DFT (r2SCAN) run on TlCuMnS3 (space group P21/m) finished: volume = 20.4 Å³/atom
DFT (r2SCAN) run on SrNiBN (space group P4/nmm) finished: volume = 13.2 Å³/atom
DFT (r2SCAN) run on Na3Au2Sn4 (space group C2/m) finished: volume = 24.9 Å³/atom
r²SCAN+rVV10 run on Sr2CuZrSe5 (space group Cmc21) finished: volume = 24.7 Å³/atom
r²SCAN+rVV10 run on Cu2AuF8 (space group P-1) finished: volume = 12.8 Å³/atom
DFT (r2SCAN) run on ScTaSbO6 (space group P42nm) finished: volume = 12.2 Å³/atom
DFT (r2SCAN) run on Sc2MgPd2Zn2 (space group C2/m) finished: volume = 17.4 Å³/atom
r²SCAN+rVV10 run on KUSe2Cl (space group P21/m) finished: volume = 31.5 Å³/atom